Relaxed structures from a DFT study of Fe on Si's site at the C core of the basal 90° Shockley partial in SiC (P63mc)

They can include metastable forms and reference structures, such as a clean host or a free molecule. Learned potentials proposed many of the starting structures, and made any amorphous part.

The defect in the dipole's cell (C448FeSi447, charge -1, net moment 5 μB), relaxed in r2SCAN:
896
Lattice="19.5527 -20.1928 -1.5565 17.7566 20.1928 1.5522 0 0 12.3107" pbc="T T T"
C 8.888 -5.505 -0.064
C 17.575 -17.965 -0.015
Si 19.367 -17.342 -0.01
C 19.452 -15.449 -0.012
Si 15.938 -14.794 -0.012
Si 21.243 -14.824 -0.013
C 15.969 -12.904 -0.012
C 21.282 -12.921 -0.015
Si 14.206 -12.274 -0.012
Si 19.512 -12.288 -0.013
Si 24.854 -12.312 -0.021
C 14.204 -10.401 -0.013
C 19.52 -10.395 -0.012
C 24.864 -10.397 -0.015
Si 12.429 -9.789 -0.014
Si 17.742 -9.765 -0.012
Si 23.084 -9.756 -0.013
Si 28.433 -9.76 -0.017
C 12.411 -7.917 -0.019
C 17.72 -7.873 -0.011
C 23.075 -7.844 -0.01
C 28.441 -7.829 -0.01
Si 8.882 -7.352 -0.036
Si 14.17 -7.281 -0.012
Si 19.489 -7.24 -0.01
Si 24.857 -7.198 -0.009
Si 30.234 -7.205 -0.018
C 14.129 -5.406 -0.009
C 19.436 -5.351 -0.008
C 24.828 -5.285 -0.004
C 30.26 -5.286 -0.021
Si 10.643 -4.885 -0.02
Si 5.406 -4.814 -0.021
Si 15.874 -4.747 -0.006
Si 21.201 -4.706 -0.009
Si 32.08 -4.689 -0.012
Si 26.618 -4.618 0.03
C 10.65 -3.057 -0.01
C 5.484 -2.931 -0.018
C 15.776 -2.86 0.001
C 21.087 -2.811 -0.011
C 32.162 -2.782 -0.017
Si 13.99 -2.253 0.004
Si 3.786 -2.239 0.01
Si 19.266 -2.197 -0.005
Si 24.641 -2.115 0.012
Si 30.374 -2.107 -0.03
C 13.795 -0.375 0.031
C 19.06 -0.313 -0.002
C 36.007 -0.304 -0.007
C 26.563 -2.683 0.091
C 4.043 -0.348 0.071
Si 5.922 0.243 0.119
Si 12.003 0.234 0.086
Si 27.169 0.537 0.371
Si 9.406 0.206 1.195
C 8.069 -3.029 1.361
Si 25.079 0.535 1.403
C 8.969 2.094 1.407
C 20.224 -17.98 1.533
Si 22.034 -17.362 1.536
C 22.117 -15.465 1.528
C 16.804 -15.432 1.526
Si 23.92 -14.852 1.519
Si 18.583 -14.808 1.526
C 13.326 -12.882 1.527
C 18.622 -12.911 1.525
C 23.952 -12.938 1.52
Si 16.856 -12.28 1.526
Si 22.179 -12.296 1.524
C 11.549 -10.41 1.526
C 16.859 -10.397 1.526
C 22.19 -10.394 1.526
C 27.54 -10.407 1.521
Si 9.772 -9.807 1.523
Si 15.084 -9.775 1.526
Si 20.408 -9.762 1.527
Si 25.761 -9.755 1.523
C 9.764 -7.944 1.511
C 15.062 -7.893 1.525
C 20.391 -7.862 1.529
C 25.761 -7.831 1.528
Si 11.528 -7.323 1.525
Si 16.823 -7.255 1.529
Si 22.167 -7.226 1.529
Si 27.549 -7.188 1.534
C 6.255 -5.458 1.515
C 11.508 -5.465 1.529
C 16.772 -5.371 1.532
C 22.118 -5.33 1.531
C 27.556 -5.266 1.546
Si 8.028 -4.875 1.456
Si 13.24 -4.785 1.53
Si 18.526 -4.725 1.532
Si 23.891 -4.676 1.533
Si 29.384 -4.655 1.532
C 2.884 -2.872 1.541
C 13.166 -2.898 1.542
C 18.414 -2.833 1.535
C 23.776 -2.781 1.536
C 29.453 -2.758 1.532
Si 6.371 -2.358 1.524
Si 11.392 -2.31 1.527
Si 16.61 -2.215 1.542
Si 21.938 -2.175 1.533
Si 33.115 -2.173 1.526
C 21.695 -0.293 1.531
C 33.357 -0.28 1.5
Si 19.895 0.329 1.541
Si 35.159 0.337 1.523
Si 29.925 0.395 1.524
C 19.73 2.221 1.542
Si 5.172 2.794 1.544
Si 10.768 2.752 1.502
Si 21.471 2.865 1.54
Si 31.856 2.895 1.543
C 5.246 4.697 1.534
C 10.691 4.661 1.527
C 16.075 4.715 1.543
C 21.399 4.75 1.545
C 31.92 4.78 1.542
Si 7.06 5.303 1.502
Si 12.47 5.313 1.533
Si 17.84 5.356 1.543
Si 28.426 5.459 1.547
C 7.075 7.23 1.526
C 12.444 7.23 1.538
C 17.801 7.252 1.543
C 23.12 7.283 1.547
C 28.426 7.322 1.542
Si 10.653 7.857 1.537
Si 16.013 7.869 1.542
Si 21.342 7.887 1.544
Si 26.651 7.916 1.548
C 10.659 9.779 1.542
C 16.008 9.766 1.544
C 21.329 9.765 1.542
C 26.644 9.776 1.538
Si 14.229 10.404 1.544
Si 19.557 10.396 1.543
Si 24.867 10.383 1.54
C 24.865 12.25 1.535
C 14.252 12.311 1.547
C 19.571 12.286 1.544
Si 16.04 12.93 1.546
Si 21.346 12.898 1.541
C 16.095 14.825 1.548
C 21.387 14.779 1.542
Si 17.89 15.45 1.549
Si 27.66 -2.092 1.607
C 11.15 -0.433 1.598
C 1.338 -0.318 1.551
C 16.399 -0.332 1.56
Si 3.146 0.303 1.567
Si 14.576 0.288 1.584
C 3.341 2.194 1.553
C 14.413 2.181 1.562
C 30.082 2.289 1.558
C 24.912 2.387 1.551
Si 16.167 2.823 1.552
Si 26.663 2.991 1.602
C 26.666 4.847 1.573
Si 23.148 5.404 1.551
C 18.002 17.346 1.554
Si 16.254 17.994 1.551
C 28.155 -0.239 1.737
C 6.74 -0.524 1.756
C 8.274 -0.526 2.468
Si 8.806 -2.355 2.904
Si 8.882 -7.339 3.045
C 8.877 -5.481 3.019
Si 10.616 -4.831 3.05
Si 24.683 -2.119 3.044
C 24.412 -0.237 3.001
C 30.818 -0.248 3.014
Si 22.555 0.36 3.049
Si 7.947 2.717 2.964
C 7.955 4.642 3.023
C 17.569 -17.964 3.064
Si 19.361 -17.341 3.067
C 19.449 -15.447 3.065
Si 15.949 -14.781 3.066
Si 21.24 -14.822 3.064
C 15.976 -12.897 3.066
C 21.28 -12.919 3.063
Si 14.208 -12.276 3.067
Si 19.51 -12.287 3.065
Si 24.856 -12.313 3.056
C 14.206 -10.404 3.066
C 19.519 -10.395 3.066
C 24.866 -10.399 3.062
Si 12.431 -9.794 3.064
Si 17.741 -9.766 3.066
Si 23.085 -9.757 3.065
Si 28.433 -9.761 3.063
C 12.418 -7.927 3.059
C 17.719 -7.874 3.068
C 23.076 -7.845 3.067
C 28.442 -7.829 3.073
Si 14.172 -7.282 3.063
Si 19.488 -7.241 3.068
Si 24.859 -7.2 3.067
Si 30.234 -7.205 3.075
C 14.132 -5.407 3.064
C 19.434 -5.352 3.071
C 24.831 -5.289 3.069
C 30.261 -5.287 3.083
Si 5.408 -4.818 3.064
Si 15.872 -4.744 3.071
Si 21.199 -4.708 3.07
Si 32.087 -4.696 3.073
Si 26.621 -4.621 3.075
C 5.493 -2.941 3.072
C 10.572 -2.941 3.058
C 15.77 -2.853 3.078
C 21.081 -2.816 3.071
C 32.181 -2.801 3.078
C 26.571 -2.687 3.078
Si 3.783 -2.248 3.079
Si 13.977 -2.244 3.085
Si 19.263 -2.198 3.074
Si 30.411 -2.111 3.069
C 3.968 -0.35 3.108
C 13.701 -0.365 3.14
C 19.05 -0.315 3.074
C 35.996 -0.302 3.074
Si 5.765 0.241 3.144
Si 0.5 0.321 3.092
Si 17.25 0.312 3.087
Si 32.561 0.361 3.051
C 6.064 2.131 3.065
C 11.662 2.12 3.096
C 17.083 2.205 3.087
C 22.358 2.247 3.081
C 32.708 2.256 3.075
C 27.527 2.378 3.148
Si 13.456 2.779 3.088
Si 18.831 2.844 3.081
Si 24.072 2.93 3.101
Si 34.482 2.871 3.075
Si 29.276 2.999 3.092
C 13.38 4.681 3.079
C 18.746 4.731 3.081
C 24.033 4.801 3.1
C 29.3 4.852 3.082
Si 9.763 5.275 3.059
Si 15.157 5.333 3.081
Si 20.502 5.374 3.083
Si 25.784 5.445 3.107
Si 31.07 5.437 3.081
C 9.758 7.209 3.074
C 15.123 7.239 3.081
C 20.465 7.263 3.082
C 25.771 7.311 3.09
Si 7.979 7.86 3.067
Si 13.332 7.859 3.079
Si 18.684 7.878 3.082
Si 23.994 7.904 3.085
Si 29.31 7.92 3.082
C 13.333 9.769 3.083
C 18.673 9.766 3.082
C 23.984 9.77 3.079
Si 11.553 10.42 3.081
Si 16.898 10.399 3.082
Si 22.211 10.39 3.08
C 11.569 12.346 3.085
C 16.918 12.298 3.084
C 22.216 12.27 3.08
Si 18.699 12.918 3.083
Si 23.99 12.868 3.073
Si 13.366 12.952 3.084
C 18.752 14.807 3.086
C 13.411 14.853 3.085
Si 20.537 15.427 3.084
Si 15.221 15.467 3.086
C 15.326 17.366 3.088
Si 18.908 17.979 3.094
Si 11.816 0.222 3.187
Si 27.875 0.565 3.443
Si 8.339 0.215 4.292
C 8.055 -3.008 4.495
Si 29.969 0.541 4.472
C 8.793 2.081 4.501
C 20.222 -17.978 4.603
Si 22.029 -17.359 4.606
C 22.115 -15.463 4.6
C 16.802 -15.434 4.605
Si 18.583 -14.809 4.606
Si 23.919 -14.85 4.594
C 13.322 -12.889 4.606
C 18.622 -12.912 4.605
C 23.951 -12.937 4.595
Si 16.856 -12.28 4.606
Si 22.178 -12.295 4.601
C 11.55 -10.41 4.603
C 16.859 -10.397 4.606
C 22.19 -10.394 4.603
C 27.538 -10.409 4.598
Si 9.773 -9.808 4.598
Si 15.084 -9.773 4.605
Si 20.409 -9.761 4.605
Si 25.761 -9.755 4.602
C 9.765 -7.946 4.583
C 15.061 -7.89 4.604
C 20.392 -7.86 4.606
C 25.76 -7.829 4.607
Si 11.528 -7.322 4.589
Si 16.823 -7.254 4.606
Si 22.17 -7.223 4.606
Si 27.544 -7.179 4.612
C 6.256 -5.464 4.596
C 11.507 -5.46 4.582
C 16.771 -5.37 4.609
C 22.125 -5.325 4.608
C 27.534 -5.242 4.625
Si 8.02 -4.867 4.555
Si 13.246 -4.796 4.604
Si 18.525 -4.725 4.61
Si 23.903 -4.669 4.606
Si 29.338 -4.604 4.608
C 2.888 -2.866 4.62
C 13.181 -2.918 4.614
C 18.411 -2.833 4.613
C 23.81 -2.766 4.598
C 29.336 -2.629 4.604
Si 11.412 -2.363 4.627
Si 6.375 -2.298 4.608
Si 16.609 -2.215 4.617
Si 21.95 -2.173 4.602
Si 33.126 -2.174 4.608
C 1.355 -0.317 4.639
C 16.407 -0.33 4.625
C 21.696 -0.293 4.58
C 33.357 -0.281 4.606
Si 14.593 0.289 4.642
Si 19.894 0.328 4.602
Si 35.156 0.338 4.616
Si 25.119 0.387 4.6
C 3.361 2.189 4.632
C 14.403 2.181 4.625
C 19.729 2.22 4.617
C 24.96 2.285 4.632
C 30.14 2.391 4.621
Si 10.687 2.683 4.6
Si 5.201 2.781 4.625
Si 16.165 2.824 4.622
Si 21.467 2.865 4.617
Si 31.89 2.937 4.617
C 10.655 4.621 4.609
C 5.254 4.688 4.613
C 16.075 4.714 4.62
C 21.397 4.751 4.621
C 26.664 4.834 4.649
C 31.94 4.809 4.618
Si 7.066 5.291 4.585
Si 12.453 5.292 4.615
Si 17.841 5.356 4.62
Si 23.142 5.417 4.627
Si 28.426 5.448 4.631
C 7.079 7.222 4.603
C 12.436 7.216 4.617
C 17.801 7.252 4.62
C 23.116 7.291 4.624
C 28.426 7.316 4.623
Si 10.652 7.852 4.613
Si 16.013 7.869 4.62
Si 21.34 7.89 4.622
Si 26.652 7.915 4.626
C 10.658 9.775 4.618
C 16.008 9.766 4.62
C 21.328 9.767 4.62
C 26.644 9.774 4.616
Si 14.229 10.404 4.62
Si 19.557 10.397 4.621
Si 24.868 10.385 4.617
C 14.251 12.313 4.622
C 19.571 12.286 4.622
C 24.866 12.254 4.612
Si 16.04 12.93 4.623
Si 21.346 12.898 4.62
C 16.094 14.826 4.625
C 21.387 14.778 4.621
Si 17.89 15.451 4.626
C 18 17.349 4.632
Si 16.251 17.995 4.629
Si 27.379 -2.064 4.673
C 6.59 -0.403 4.686
Si 3.177 0.298 4.665
Si 26.669 2.973 4.675
C 11.023 -0.536 4.838
C 26.894 -0.232 4.799
C 9.479 -0.557 5.513
Si 8.972 -2.384 5.97
C 17.575 -17.965 6.14
Si 19.366 -17.342 6.144
C 19.452 -15.449 6.143
Si 15.938 -14.794 6.143
Si 21.243 -14.824 6.142
C 15.969 -12.904 6.143
C 21.282 -12.921 6.141
Si 14.206 -12.274 6.143
Si 19.512 -12.288 6.142
Si 24.853 -12.311 6.134
C 14.204 -10.401 6.142
C 19.52 -10.395 6.143
C 24.864 -10.397 6.14
Si 12.429 -9.789 6.141
Si 17.742 -9.764 6.144
Si 23.084 -9.756 6.142
Si 28.433 -9.76 6.139
C 12.411 -7.917 6.137
C 17.72 -7.872 6.145
C 23.075 -7.844 6.145
C 28.441 -7.829 6.145
Si 8.882 -7.353 6.12
Si 14.17 -7.281 6.143
Si 19.489 -7.24 6.145
Si 24.858 -7.198 6.146
Si 30.234 -7.205 6.137
C 8.888 -5.506 6.092
C 14.129 -5.405 6.147
C 19.436 -5.351 6.147
C 30.26 -5.286 6.134
Si 10.643 -4.886 6.136
Si 5.407 -4.812 6.133
Si 15.872 -4.746 6.149
Si 21.201 -4.706 6.146
Si 32.08 -4.689 6.143
C 10.65 -3.058 6.147
C 5.487 -2.928 6.135
C 21.087 -2.811 6.144
C 32.161 -2.782 6.138
Si 19.265 -2.197 6.15
Si 30.374 -2.107 6.126
C 24.235 -0.261 6.104
C 36.007 -0.303 6.148
C 30.64 -0.215 6.079
Si 22.491 0.351 6.129
Si 32.494 0.372 6.124
C 11.687 2.123 6.136
Si 7.955 2.72 6.093
C 7.957 4.645 6.124
Si 9.763 5.28 6.147
C 9.759 7.212 6.15
Si 7.978 7.86 6.145
C 24.829 -5.285 6.151
Si 26.618 -4.618 6.186
C 15.773 -2.856 6.157
C 26.563 -2.683 6.246
Si 3.788 -2.238 6.164
Si 13.985 -2.25 6.16
Si 24.642 -2.116 6.167
C 13.784 -0.365 6.185
C 4.049 -0.346 6.224
C 19.059 -0.313 6.152
Si 11.985 0.233 6.231
Si 0.495 0.323 6.165
Si 17.243 0.312 6.166
C 6.092 2.14 6.18
C 17.079 2.204 6.16
C 22.35 2.246 6.152
C 32.696 2.257 6.154
C 27.515 2.354 6.227
Si 13.466 2.792 6.157
Si 18.83 2.841 6.158
Si 24.067 2.934 6.155
Si 29.268 2.947 6.175
Si 34.478 2.868 6.157
C 13.384 4.689 6.156
C 18.745 4.73 6.159
C 24.03 4.803 6.159
C 29.293 4.82 6.168
Si 15.16 5.337 6.157
Si 20.502 5.373 6.16
Si 25.783 5.443 6.181
Si 31.063 5.426 6.159
C 15.125 7.241 6.158
C 20.465 7.262 6.16
C 25.77 7.31 6.167
Si 13.333 7.858 6.156
Si 18.684 7.878 6.159
Si 23.994 7.903 6.163
Si 29.31 7.921 6.159
C 13.334 9.767 6.157
C 18.673 9.766 6.159
C 23.984 9.769 6.157
Si 11.556 10.416 6.157
Si 16.898 10.399 6.16
Si 22.211 10.39 6.158
C 11.575 12.335 6.161
C 16.918 12.298 6.161
C 22.217 12.269 6.157
Si 13.369 12.949 6.163
Si 18.699 12.918 6.161
Si 23.991 12.866 6.152
C 13.416 14.85 6.166
C 18.752 14.809 6.163
Si 20.538 15.43 6.162
Si 15.224 15.466 6.165
C 15.332 17.365 6.168
Si 18.911 17.98 6.173
Si 5.93 0.244 6.277
Si 27.169 0.538 6.526
Si 9.401 0.206 7.365
C 8.068 -3.031 7.516
Si 8.028 -4.877 7.612
Si 25.079 0.535 7.559
C 8.964 2.093 7.57
C 20.224 -17.98 7.686
Si 22.034 -17.364 7.689
C 22.116 -15.466 7.682
C 16.805 -15.432 7.681
Si 23.921 -14.853 7.675
Si 18.584 -14.808 7.681
C 13.326 -12.882 7.683
C 18.622 -12.912 7.681
C 23.952 -12.939 7.675
Si 16.856 -12.28 7.681
Si 22.179 -12.296 7.679
C 11.549 -10.41 7.681
C 16.859 -10.397 7.681
C 22.19 -10.394 7.681
C 27.537 -10.402 7.677
Si 9.772 -9.807 7.679
Si 15.084 -9.775 7.682
Si 20.408 -9.762 7.682
Si 25.76 -9.753 7.679
C 9.764 -7.943 7.666
C 15.062 -7.893 7.681
C 20.391 -7.862 7.684
C 25.76 -7.829 7.684
Si 11.528 -7.323 7.681
Si 16.823 -7.255 7.684
Si 22.167 -7.225 7.684
Si 27.548 -7.187 7.689
C 6.255 -5.459 7.67
C 11.507 -5.464 7.685
C 16.772 -5.371 7.687
C 22.118 -5.33 7.686
C 27.556 -5.266 7.701
Si 13.24 -4.784 7.685
Si 18.526 -4.725 7.687
Si 23.891 -4.676 7.688
Si 29.384 -4.655 7.687
C 2.884 -2.873 7.694
C 13.165 -2.896 7.698
C 18.413 -2.833 7.689
C 23.776 -2.781 7.691
C 29.454 -2.757 7.688
Si 6.369 -2.359 7.68
Si 11.391 -2.308 7.683
Si 16.609 -2.215 7.697
Si 21.938 -2.175 7.688
Si 33.116 -2.173 7.681
C 11.15 -0.428 7.749
C 1.337 -0.318 7.704
C 16.396 -0.331 7.713
C 21.695 -0.292 7.685
C 33.358 -0.28 7.655
Si 3.145 0.303 7.719
Si 14.573 0.29 7.74
Si 19.895 0.329 7.696
Si 35.159 0.337 7.678
Si 29.925 0.395 7.679
C 3.336 2.194 7.698
C 14.406 2.182 7.699
C 19.73 2.221 7.697
C 30.082 2.289 7.713
C 24.913 2.387 7.707
Si 5.165 2.795 7.691
Si 10.762 2.754 7.686
Si 16.163 2.823 7.698
Si 21.471 2.865 7.695
Si 31.857 2.895 7.698
C 5.244 4.698 7.687
C 10.689 4.663 7.686
C 16.074 4.715 7.697
C 21.399 4.75 7.7
C 26.666 4.847 7.729
C 31.92 4.78 7.698
Si 7.058 5.304 7.665
Si 12.469 5.314 7.699
Si 17.84 5.356 7.697
Si 23.148 5.404 7.706
Si 28.426 5.459 7.703
C 7.075 7.231 7.679
C 12.444 7.231 7.696
C 17.801 7.252 7.697
C 23.12 7.283 7.702
C 28.426 7.323 7.698
Si 10.653 7.857 7.691
Si 16.013 7.869 7.698
Si 21.342 7.887 7.699
Si 26.651 7.916 7.703
C 10.659 9.779 7.694
C 16.008 9.766 7.698
C 21.329 9.765 7.697
C 26.644 9.776 7.693
Si 14.229 10.404 7.697
Si 19.557 10.396 7.698
Si 24.867 10.383 7.695
C 24.865 12.249 7.69
C 14.252 12.312 7.7
C 19.571 12.287 7.699
Si 16.04 12.93 7.701
Si 21.346 12.899 7.697
C 16.095 14.825 7.703
C 21.387 14.779 7.697
Si 17.89 15.45 7.704
C 18.001 17.346 7.709
Si 16.254 17.995 7.706
Si 27.66 -2.092 7.762
Si 26.663 2.992 7.757
C 6.736 -0.526 7.91
C 28.155 -0.239 7.893
C 8.266 -0.532 8.628
Si 8.803 -2.354 9.061
Si 7.915 2.707 9.129
C 17.571 -17.964 9.22
Si 19.363 -17.341 9.223
C 19.45 -15.448 9.221
Si 15.949 -14.781 9.221
Si 21.241 -14.823 9.22
C 15.976 -12.897 9.221
C 21.281 -12.92 9.218
Si 14.208 -12.276 9.223
Si 19.511 -12.288 9.22
Si 24.857 -12.313 9.212
C 14.206 -10.404 9.221
C 19.519 -10.396 9.221
C 24.866 -10.398 9.218
Si 12.431 -9.794 9.219
Si 17.741 -9.766 9.221
Si 23.085 -9.757 9.22
Si 28.433 -9.759 9.219
C 12.418 -7.927 9.215
C 17.719 -7.874 9.223
C 23.075 -7.845 9.222
C 28.441 -7.827 9.228
Si 8.882 -7.339 9.2
Si 14.172 -7.282 9.218
Si 19.488 -7.241 9.223
Si 24.858 -7.199 9.223
Si 30.234 -7.205 9.23
C 8.877 -5.481 9.175
C 14.132 -5.406 9.22
C 19.434 -5.352 9.226
C 24.831 -5.288 9.224
C 30.262 -5.287 9.239
Si 5.407 -4.82 9.219
Si 10.616 -4.828 9.206
Si 15.873 -4.745 9.226
Si 21.199 -4.708 9.225
Si 32.087 -4.696 9.229
Si 26.621 -4.62 9.23
C 5.489 -2.946 9.225
C 10.571 -2.936 9.214
C 15.772 -2.854 9.233
C 21.081 -2.816 9.226
C 32.181 -2.801 9.233
C 26.571 -2.687 9.233
Si 3.78 -2.249 9.234
Si 13.979 -2.245 9.242
Si 19.263 -2.198 9.229
Si 24.682 -2.119 9.199
Si 30.412 -2.111 9.225
C 19.049 -0.315 9.228
C 35.996 -0.302 9.229
C 24.411 -0.237 9.156
C 30.819 -0.248 9.169
Si 0.5 0.321 9.247
Si 17.248 0.312 9.241
Si 22.555 0.36 9.204
Si 32.562 0.361 9.206
C 6.029 2.129 9.205
C 11.729 2.095 9.166
C 17.078 2.205 9.237
C 22.357 2.247 9.236
C 32.708 2.256 9.231
Si 13.458 2.78 9.24
Si 18.828 2.844 9.234
Si 34.483 2.871 9.231
Si 29.276 2.999 9.248
C 7.952 4.641 9.18
C 13.384 4.686 9.235
C 18.745 4.731 9.236
C 29.3 4.851 9.238
Si 9.765 5.287 9.227
Si 15.156 5.335 9.237
Si 20.502 5.374 9.237
Si 31.07 5.437 9.236
C 9.752 7.226 9.219
C 15.126 7.242 9.236
C 20.465 7.263 9.237
C 25.771 7.311 9.246
Si 7.978 7.866 9.222
Si 13.335 7.864 9.237
Si 18.684 7.878 9.237
Si 23.994 7.904 9.241
Si 29.31 7.92 9.237
C 13.334 9.774 9.235
C 18.673 9.766 9.237
C 23.983 9.77 9.235
Si 11.553 10.42 9.236
Si 16.898 10.399 9.237
Si 22.211 10.39 9.236
C 11.568 12.347 9.239
C 16.918 12.298 9.239
C 22.216 12.269 9.235
Si 18.699 12.918 9.239
Si 23.99 12.868 9.228
Si 13.366 12.952 9.238
C 18.752 14.807 9.241
C 13.411 14.853 9.24
Si 20.537 15.427 9.239
Si 15.221 15.467 9.242
C 15.326 17.366 9.243
Si 18.908 17.979 9.248
C 3.96 -0.353 9.261
C 13.708 -0.37 9.295
Si 5.753 0.239 9.297
Si 11.828 0.235 9.338
C 27.527 2.377 9.304
Si 24.072 2.93 9.256
C 24.032 4.801 9.256
Si 25.783 5.445 9.262
Si 27.875 0.565 9.599
Si 8.305 0.211 10.454
Si 29.969 0.541 10.627
Si 23.92 -14.852 10.75
C 9.765 -7.946 10.739
Si 11.527 -7.321 10.744
C 11.506 -5.459 10.737
Si 8.019 -4.866 10.711
C 8.051 -3.009 10.651
C 21.695 -0.293 10.735
C 8.651 2.033 10.652
Si 7.068 5.29 10.741
C 20.224 -17.979 10.761
Si 22.032 -17.36 10.765
C 22.116 -15.464 10.757
C 16.803 -15.434 10.76
Si 18.583 -14.809 10.761
C 13.322 -12.889 10.761
C 18.622 -12.913 10.76
C 23.952 -12.938 10.751
Si 16.857 -12.28 10.761
Si 22.179 -12.296 10.756
C 11.55 -10.41 10.758
C 16.859 -10.397 10.761
C 22.19 -10.394 10.759
C 27.536 -10.404 10.754
Si 9.773 -9.807 10.753
Si 15.084 -9.773 10.76
Si 20.409 -9.761 10.76
Si 25.76 -9.753 10.757
C 15.062 -7.891 10.759
C 20.392 -7.86 10.762
C 25.759 -7.827 10.762
Si 16.823 -7.255 10.761
Si 22.169 -7.223 10.762
Si 27.544 -7.178 10.767
C 6.255 -5.464 10.752
C 16.772 -5.372 10.764
C 22.125 -5.325 10.763
C 27.533 -5.242 10.78
Si 13.246 -4.795 10.759
Si 18.525 -4.725 10.765
Si 23.903 -4.668 10.762
Si 29.338 -4.604 10.764
C 2.886 -2.868 10.775
C 13.182 -2.918 10.769
C 18.413 -2.834 10.768
C 23.81 -2.766 10.754
C 29.336 -2.629 10.76
Si 11.414 -2.354 10.783
Si 6.366 -2.304 10.763
Si 16.611 -2.215 10.773
Si 21.949 -2.172 10.758
Si 33.126 -2.174 10.763
Si 27.379 -2.064 10.829
C 6.567 -0.421 10.84
C 1.352 -0.318 10.795
C 16.411 -0.332 10.78
C 33.358 -0.281 10.761
Si 3.173 0.297 10.82
Si 14.596 0.288 10.798
Si 19.893 0.328 10.757
Si 35.157 0.337 10.771
Si 25.119 0.387 10.755
C 3.355 2.187 10.788
C 14.41 2.179 10.78
C 19.725 2.22 10.772
C 24.959 2.285 10.788
C 30.14 2.391 10.776
Fe 10.646 2.67 10.77
Si 5.194 2.778 10.78
Si 16.164 2.824 10.776
Si 21.464 2.865 10.772
Si 31.891 2.937 10.772
Si 26.669 2.973 10.831
C 5.253 4.686 10.769
C 10.663 4.736 10.761
C 16.077 4.715 10.775
C 21.396 4.751 10.776
C 26.663 4.834 10.804
C 31.94 4.809 10.773
Si 12.447 5.304 10.77
Si 17.841 5.356 10.775
Si 23.142 5.417 10.782
Si 28.426 5.448 10.786
C 7.08 7.225 10.758
C 12.449 7.234 10.773
C 17.802 7.253 10.775
C 23.116 7.291 10.779
C 28.426 7.316 10.778
Si 10.653 7.85 10.769
Si 16.014 7.87 10.775
Si 21.34 7.89 10.777
Si 26.652 7.915 10.781
C 10.658 9.777 10.773
C 16.008 9.767 10.776
C 21.327 9.767 10.775
C 26.644 9.774 10.771
Si 14.229 10.406 10.775
Si 19.556 10.396 10.776
Si 24.868 10.385 10.772
C 14.251 12.314 10.777
C 19.57 12.286 10.777
C 24.866 12.254 10.767
Si 16.039 12.931 10.778
Si 21.345 12.897 10.775
C 16.094 14.826 10.78
C 21.386 14.777 10.776
Si 17.89 15.451 10.781
C 18 17.349 10.786
Si 16.251 17.995 10.784
C 11.029 -0.528 10.998
C 26.894 -0.232 10.954
C 9.477 -0.554 11.663
Si 8.973 -2.381 12.122
C 30.64 -0.215 12.234
Si 7.943 2.71 12.232
C 24.234 -0.261 12.259
Si 0.495 0.322 12.322
Si 17.243 0.312 12.322
Si 22.49 0.351 12.285
Si 32.495 0.372 12.279
C 6.073 2.139 12.346
C 17.077 2.204 12.319
C 22.348 2.246 12.307
C 32.696 2.257 12.31
Si 13.478 2.789 12.321
Si 18.828 2.841 12.314
Si 24.066 2.934 12.31
Si 29.268 2.947 12.33
Si 34.479 2.868 12.312
C 7.958 4.643 12.278
C 13.389 4.691 12.31
C 18.745 4.73 12.315
C 24.03 4.803 12.314
C 29.293 4.82 12.323
Si 9.766 5.29 12.289
Si 15.159 5.338 12.312
Si 20.502 5.373 12.316
Si 25.783 5.443 12.336
Si 31.063 5.426 12.314
C 9.753 7.229 12.316
C 15.128 7.243 12.314
C 20.465 7.262 12.316
C 25.77 7.31 12.322
Si 7.978 7.866 12.302
Si 13.336 7.863 12.309
Si 18.684 7.878 12.315
Si 23.994 7.903 12.318
Si 29.31 7.921 12.315
C 13.336 9.771 12.314
C 18.672 9.766 12.315
C 23.984 9.769 12.312
Si 11.555 10.415 12.313
Si 16.897 10.399 12.315
Si 22.211 10.39 12.313
C 11.574 12.335 12.317
C 16.918 12.299 12.317
C 22.216 12.269 12.313
Si 13.368 12.949 12.319
Si 18.698 12.918 12.316
Si 23.99 12.866 12.308
C 13.416 14.849 12.322
C 18.751 14.808 12.318
Si 20.537 15.429 12.318
Si 15.224 15.466 12.32
C 15.332 17.365 12.324
Si 18.91 17.979 12.329
C 11.771 2.088 12.385
C 27.515 2.354 12.382
